DFT-r2SCAN predicts that Hf4Ge2N3 (P63/mmc) has a total magnetic moment per atom of 0.00 μ_B/atom. DFT-r2SCAN gives LaTaOF6 (P21) a total magnetic moment per atom of 0.00 μ_B/atom. DFT-HSE06 predicts that SnO(SO4) (Pnna) has a calculated lowest direct bandgap of 4.74 eV, a calculated Eg (with SOC) of 4.75 eV, a mass density of 3.33 g/cm³ and an energy above the convex hull of competing phases of 23 meV per atom. HSE06, as a correction to r2SCAN+rVV10 predicts that scandium chromate(01-12) (R-3) has an IP_HSE06 of 9.25 eV and a HSE06 electron affinity of the most stable surface of 5.50 eV. r2SCAN+rVV10 predicts that the neutral Ge vacancy in Cs2Ag3Cu3Ge8Si6S24 (R3) (Ge-rich growth conditions) has an energy of formation of 2.22 eV. DFT-r2SCAN gives TiAuAl2 (P4/mmm) an enthalpy of formation of -0.54 eV per atom. r2SCAN+rVV10 gives the (001) surface of Cs2Pt2In (C2/m) (another cut) a surface energy of 0.15 J/m². r2SCAN+rVV10 predicts that CaGa2As2 (R-3m) (elements: metals) has a lowest E_f (antisite pair) of 2.50 eV. DFT-HSE06 predicts that Ag2MgNb2O4F6 (P21/c) has a calculated lowest direct bandgap of 3.45 eV and a calculated Eg (with SOC) of 3.40 eV. DFT-r2SCAN gives AgMnPd14S16 (C2) a mass density of 6.33 g/cm³, an E_coh per atom of 3.92 eV per atom and a density of states at the Fermi level of 0.172 per eV per atom. r2SCAN+rVV10 predicts that BaCuN(001) (C2/c) (different surface termination) has a surface energy of 0.88 J/m². HSE06 with spin-orbit coupling gives Na2LiSb (F-43m) a calculated bandgap of 1.06 eV. r2SCAN+rVV10 gives BiVMoO7 (P21) an enthalpy of formation of -2.05 eV per atom. r2SCAN+rVV10 gives Sc2Te2Se (Fddd) a mass density of 5.08 g/cm³, an energy above the convex hull of competing phases of 11 meV per atom and an E_coh per atom of 4.82 eV per atom. r2SCAN+rVV10 predicts that LiPaO3 (R-3m) has a compression modulus of 158 GPa. r2SCAN+U gives La2Zn2O5 (Pnma) an enthalpy of formation of -2.80 eV per atom.